DFT results

At the RPBE level, Al3PAs2 (Cmc2_1, #36) (+3% uniaxial strain along [010]) shows a mean electron effective mass of 0.33 electron masses.
According to GGA-PBEsol, CdZnSi2Se6 (R3) has a mean electron effective mass of 0.08 electron masses.
At the GGA-PBEsol level, AgTaO3 (R-3c, #167) (+1.5% uniaxial strain along [1-100]) (remark: doubtful) shows a mean electron effective mass of 0.45 electron masses.
At the GGA-PBE level, Mg3CdZn2O6 (P3m1) shows a mean electron effective mass of 0.28 electron masses.